Crystal  Symmetry  Theory  Colour parameter L*  CIE a*  Yellowness (b*)  CIELAB chroma C*
Ga12Zn6Mg  R-3, rhombohedral  DFT-r2SCAN  93  0.00  2  2
In4BaF12  Im-3m, cubic  DFT-r2SCAN  70  34  105  110
Ir8LaCa3  P3m1, trigonal  DFT-r2SCAN  83  0.00  3  3
GaPdNb  P6_3/mmc, hexagonal  DFT-r2SCAN  81  0.00  6  6
IrLaSr2  Amm2, orthorhombic  r2SCAN+rVV10  78  1  4  4
Ca2Ag4In3  Cmce  DFT-r2SCAN  88  -1  6  6
ordered PdGe0.25Si0.75  Pm, monoclinic  DFT-r2SCAN  76  0.00  -2  2
CaPd5  P6/mmm  DFT-r2SCAN  83  0.00  5  5
Sc5Re2C7  Cmmm  DFT-r2SCAN  71  2  -1  2
LuPt2B  P6222  DFT-r2SCAN  75  -4  4  6
La2Pd2Ge  Immm  DFT-r2SCAN  76  -2  3  4
Zn6CuTi  P4/mmm, tetragonal  DFT-r2SCAN  82  -3  4  5
Sc3RuGa3Sn2  P-62m  DFT-r2SCAN  76  -1  -6  6
Sn3InRh4Ca2  P-4m2, tetragonal  DFT-r2SCAN  80  1  7  7
Rh2HfSc  Fm-3m, cubic  DFT-r2SCAN  67  7  7  10
Sr2NiCuGe4  Amm2  DFT-r2SCAN  70  6  -1  6